DFT results

amorphous SiO2 film surface with an areal OH density of 4.1/nm², reaction O-H* + Ru(EtCp)2 → O-Ru(EtCp)* + EtCpH (Ru(EtCp)2 = bis(ethylcyclopentadienyl)ruthenium) at a full inhibitor layer of CF3COOH (bound by CF3COOH + OH* → C2O2F3* + H2O; 3.4 per nm²), less one molecule per cell,, surface cell area 1.45 nm² by ωB97M-V//r²SCAN+rVV10 (remark: not checked against measurements; an unconfirmed saddle; one patch of a glass that a learned potential made; the slab has a lower form) → saddle-point energy relative to the isolated reactants 1.93 eV, energy barrier with respect to the adsorbed state 2.86 eV